{"formula": "BaPd5Si2", "sg": "Immm", "xc": "r2SCAN", "average net Bader charge per Ba atom [e]": 1.29, "average net Bader charge per Pd atom [e]": -0.51, "average net Bader charge per Si atom [e]": 0.63}
{"formula": "Cs2CaCe2S6", "sg": "C2/m", "xc": "r2SCAN+rVV10", "shortest Ce–S bond length [Å]": 2.73, "shortest Ca–S bond length [Å]": 2.84, "shortest Cs–S bond length [Å]": 3.50}